Calculated properties

When Si$_{3}$B$_{2}$N$_{6}$ (No. 217) is calculated with r²SCAN, the theoretical density is 2.62 g/cm^3, the decomposition energy ΔE$_{d}$ (compound minus competing phases) is 218 meV atom⁻¹ and the crystal binding energy relative to isolated atoms is 6.11 eV/atom.
We ran r2SCAN+rVV10 on In$_{4}$SbAsP$_{2}$ (No. 7) and found that its theoretical VBM–CBM gap is 0.56 eV.
We ran HSE06 on the calcium vanadium oxide Ca$_{4}$V$_{2}$O$_{9}$ (No. 14) and found that its theoretical lowest direct bandgap is 4.21 eV.
When the Sc-Tc-Ga compound Sc$_{2}$Tc$_{3}$Ga (No. 194) is calculated with GGA-PBEsol, the enthalpy of formation is -0.40 eV/atom.
We ran r²SCAN on the (0001) surface of CaZn2N2 (P-3m1) (remark: on (0001), N next to Zn, H to N) and found that its energy of dissociatively adsorbed NH$_{3}$ with adjacent fragments, using the r²SCAN functional is -0.71 eV.
When the technetium ruthenium oxide Tc$_{3}$RuO (No. 164) is calculated with r²SCAN, the V/N is 13.2 Å³ per atom.
We ran r²SCAN on Ag$_{2}$Se (silver selenide) (No. 14) and found that its net magnetization is 0.00 μB per atom.
We ran r²SCAN on the Ba$_{3}$In$_{2}$O$_{5}$Cl$_{2}$ (001) surface (No. 139) and found that its ionization energy is 5.67 eV.
We ran r2SCAN+rVV10 on Nd$_{2}$GeS (No. 15) and found that its enthalpy of formation is -1.72 eV/atom.
We ran GGA-PBEsol on the Sc-Ru-Be-Al compound ScRu$_{3}$Be$_{2}$Al$_{6}$ (No. 191) and found that its bulk modulus is 150 GPa.
We ran r²SCAN on the Co-Pt-Zn compound CoPt$_{2}$Zn (No. 123) and found that its theoretical density is 15.37 g/cm^3, its crystal binding energy relative to isolated atoms is 4.74 eV/atom and its electronic density of states at the Fermi level N(E$_{F}$) is 0.382 per eV per atom.
We ran G0W0 from r2SCAN (with r2SCAN's spin-orbit coupling added) on CdZn4S5 (P3m1) and found that its theoretical min. direct gap (G0W0, incl. SOC) is 2.83 eV and its theoretical G₀W₀+SOC gap difference E$_{g}$(direct) − E$_{g}$(fundamental) is 0.00 eV.
We ran r2SCAN+rVV10 on the radium palladium oxide Ra$_{2}$PdO$_{3}$ (No. 71) and found that its net magnetization is 0.00 μB per atom.
We ran r²SCAN on the bismuth indium oxide BiInO$_{4}$ (No. 13) and found that its net magnetization is 0.00 μB per atom.
We ran r²SCAN on triclinic Mo2 O36 Ru1 Sc17 Ta1 (P1) and found that its V/N is 11.3 Å³ per atom.
We ran r²SCAN on a neutral nickel vacancy in Li$_{3}$Hf$_{9}$Ni$_{3}$Pd$_{5}$PtAl$_{3}$Sn$_{6}$ (No. 8) (Ni-rich conditions) and found that its formation enthalpy is 2.69 eV.
When TlGa$_{26}$SbAs$_{26}$ (No. 216) is calculated with GGA-PBEsol, the net magnetization is 0.00 μB per atom.
We ran a learned potential, on a structure that the potential relaxed and DFT didn't on KHf8S10 (Pmm2) and found that its volume after relaxation with a machine-learning interatomic potential instead of DFT is 19.36 Å³ per atom, its E$_{f}$ (MLIP energy and geometry, not DFT-relaxed) is -1.692 eV/atom and its ΔE$_{MLIP}$ vs. competing phases (MLIP-relaxed, not DFT-relaxed) is 84 meV atom⁻¹.
When the Sr-Au-Zn compound Sr$_{3}$Au$_{2}$Zn$_{3}$ (No. 63) is calculated with r2SCAN+rVV10, the enthalpy of formation is -0.49 eV/atom.
When the (012) facet of magnesium nickel oxide MgNi$_{2}$O$_{4}$ (No. 51) is calculated with PET-MAD, on structures that it relaxed and DFT didn't (remark: on (012), C next to Ni, H to O), the co-adsorption energy of neighbouring CH$_{4}$ fragments from a machine-learning interatomic potential at its own optimised geometries is -0.63 eV.
When Pt$_{10}$As$_{3}$Te$_{17}$ (No. 2) is calculated with r²SCAN, the decomposition energy ΔE$_{d}$ (compound minus competing phases) is 48 meV atom⁻¹.
We ran r²SCAN on the niobium gold boride Nb$_{2}$AuB$_{3}$ (No. 63) and found that its bulk modulus is 234 GPa.
We ran r²SCAN on Ga2Al2GeSb2Te (P222) and found that its net magnetization is 0.00 μB per atom.
We ran GGA-PBEsol on rock salt thorium monocarbide and found that its enthalpy of formation is -0.26 eV/atom. As measured, ThC (Fm-3m) has a formation enthalpy of -29.6 kcal/mol (single crystal, 298 K).
We ran HSE06 on Ca$_{2}$YAgAsBr$_{5}$ (No. 156) and found that its theoretical VBM–CBM gap is 1.16 eV.
We ran r²SCAN on BaCa$_{7}$Mn$_{15}$BeP$_{16}$ (No. 156) and found that its V/N is 19.7 Å³ per atom.
When the nickel indium vanadium oxide NiIn$_{3}$V$_{4}$O$_{16}$ (No. 12) is calculated with r2SCAN+U, the V/N is 12.9 Å³ per atom.
When CuTcO4 (Cmcm) is calculated with r²SCAN, the net magnetization is 0.00 μB per atom.
We ran r2SCAN+U+rVV10 on brannerite-type zinc metavanadate and found that its net magnetization is 0.00 μB per atom.
We ran r²SCAN on LiSrBiMoO$_{6}$ (No. 33) and found that its enthalpy of formation is -2.25 eV/atom.
We ran r2SCAN+rVV10 on GdAg$_{12}$Cd$_{11}$ZnGa$_{11}$Te$_{36}$ (No. 8) and found that its theoretical VBM–CBM gap is 0.34 eV.
When the Bi$_{3}$SeBr$_{7}$ (10$\bar{1}$2) surface (No. 156) is calculated with r²SCAN, the surface energy γ is 0.13 J m-2.